Simulation summary

With PBEsol, we obtain for SiC2 in P-3m1 (+0.5% biaxial strain in the (0001) plane) a lowest optical-branch frequency at the BZ center (negative for an imaginary mode) of 199.2 1/cm.

Calculations on BaSiO3 in Amm2 with rigid-ion Morse (force field) yield a lowest optical-branch frequency at the BZ center (negative for an imaginary mode) of 139.3 1/cm.

Calculations on Pd3TeO6 in R3 with CHGNet 0.3.0 (machine-learned potential) (remark: doubtful: it relaxed to a cell whose proportions differ from the given one's by over 8%) yield a lowest optical-branch frequency at the BZ center (negative for an imaginary mode) of 77.64 1/cm.

Calculations on HfZrSe4 in I-4m2 (at 3 GPa) with PBEsol yield a lowest optical-branch frequency at the BZ center (negative for an imaginary mode) of 51.85 1/cm.

Calculations on In3Al3PAs5 in Cm with PET-MAD-S 1.6 (machine-learned potential) yield a lowest optical-branch frequency at the BZ center (negative for an imaginary mode) of 48.19 1/cm.

With SevenNet-l3i5 (machine-learned potential), we obtain for NaBiZr2O6 in P4/mmm a lowest optical-branch frequency at the BZ center (negative for an imaginary mode) of -178.0 1/cm.

Calculations on lonsdaleite Si ((10-10) plane strained biaxially by -1%) with spline MEAM (force field) yield a lowest optical-branch frequency at the BZ center (negative for an imaginary mode) of 139.5 1/cm.

Calculations on InAl2BP4 in P3m1 (+1.5% uniaxial strain along [0001]) with PBEsol yield a lowest optical-branch frequency at the BZ center (negative for an imaginary mode) of 51.81 1/cm.

With SevenNet-l3i5 (machine-learned potential), we obtain for RuVCN in P6_3mc a lowest optical-branch frequency at the BZ center (negative for an imaginary mode) of -102.6 1/cm.

With PET-OMat-S (machine-learned potential), we obtain for MgCuPI in P4/mmm a lowest optical-branch frequency at the BZ center (negative for an imaginary mode) of -111.5 1/cm.

Calculations on Y4Bi3Sb in Pm-3m ([110], [001] shear strain component = +4.5%) with PBE yield a lowest optical-branch frequency at the BZ center (negative for an imaginary mode) of 46.93 1/cm.

Calculations on BeSnP2 in I-42d with PBEsol yield a lowest optical-branch frequency at the BZ center (negative for an imaginary mode) of 97.71 1/cm.

With PBEsol, we obtain for MgCdSSe in Pmm2 ((001) plane strained biaxially by -2%) a lowest optical-branch frequency at the BZ center (negative for an imaginary mode) of 58.27 1/cm and an average ε_∞ of 5.520.

Calculations on LiZnN in F-43m with PBEsol yield a lowest optical-branch frequency at the BZ center (negative for an imaginary mode) of 340.5 1/cm.

Calculations on a sheet of WSSe (-0.8% biaxial strain in its plane) with PET-MAD-S 1.6 (machine-learned potential) yield a lowest optical-branch frequency at the BZ center (negative for an imaginary mode) of 187.8 1/cm.

Calculations on TaVN in P4/nmm with PET-OMAD-S (machine-learned potential) yield a lowest optical-branch frequency at the BZ center (negative for an imaginary mode) of 104.0 1/cm.